First-principles data

* Co4Fe3Sn in P4/mmm, double counting: fixed, bands: r2scan, kelvin: 600: r2SCAN+DMFT at 600 K with a fixed double counting, paramagnetic energy gap from paramagnetic DMFT 0.0 eV, largest PM-state long-lived site magnetic moment along one axis calculated with DMFT 2.53 μB, maximum instantaneous local moment along a single axis (DMFT) 2.76 μB
* Nb2O5Si in P63/mmc: r²SCAN magnetization M 0.0 μB/atom
* Fe2S8SiZn3 in Pc, transition: Curie: r2SCAN fit to orders TC^MFA (total-energy mapping) 1889 K, paramagnetic Curie temperature θp by total-energy mapping of magnetic orders -2298 K, magnon bandwidth W from a fit to the energies of magnetic configurations 207 meV
* Au3Mn2Si in Fd-3m: r²SCAN ΔEf -0.1 eV per atom
* MnMo (310) surface in Pm-3m: r²SCAN surface energy per unit area 2.2 J/m^2
* In4LaY in P6/mmm: r²SCAN theoretical bandgap 0.0 eV
* In2S8TiZr3 in R-3m, double counting: fixed, bands: pbesol, kelvin: 600: PBEsol+DMFT at 600 K with a fixed double counting, paramagnetic energy gap from paramagnetic DMFT 0.0 eV, DMFT quasiparticle mass enhancement m*/mb 1.40, Sommerfeld constant per formula unit calculated within DMFT 23.9 mJ/(mol K²), largest PM-state long-lived site magnetic moment along one axis calculated with DMFT 0.60 μB, maximum instantaneous local moment along a single axis (DMFT) 1.58 μB
* BaSc2Sn3 in P6/mmm: PET-MAD, harmonic, on a structure that the potential relaxed and DFT didn't minimum optical mode frequency at Γ from a machine-learning force field (MLFF, imaginary modes negative) 44 cm-1, highest Γ-point phonon frequency without LO-TO splitting (machine-learning potential) 266 cm-1, lowest vibrational wavenumber among modes that double the unit cell (machine-learned force field, negative when imaginary) 30 cm-1, imaginary soft-mode frequency from an ML potential (most negative value, 0 if none) 0 cm-1, maximum phonon frequency (machine-learning potential) 267 cm-1, mean phonon frequency ⟨ω⟩ (MLIP) 125 cm-1
* C2TaV2 in C2/m: r²SCAN volumetric mass density 9.18 g/cc, energy relative to competing phases 27 meV per atom, crystal binding energy relative to isolated atoms 7.14 eV per atom, density of states at the Fermi energy 0.42 per eV per atom
* Er2S5Ti in C2/c: r2SCAN+rVV10 (remark: 4f moments left out) magnetization M 0.0 μB/atom
* Be2CdO3 in C2/c: r²SCAN ΔEf -2.4 eV per atom
* Bi2Cu4O in P1: r2SCAN+rVV10 volumetric mass density 9.33 g/cc, energy relative to competing phases 55 meV per atom, crystal binding energy relative to isolated atoms 3.76 eV per atom, density of states at the Fermi energy 0.23 per eV per atom